crystal, space group, system, theory, volume per atom [Å³ per atom]
GeSi₂O₆, C222, uniaxial [001] strain of +1.6%, vdW-DF-cx, 14.7
Ti2CN, R-3m, +4.5% uniaxial strain along [1-100], PET-MAD-S 1.6 (machine-learned potential), 10.1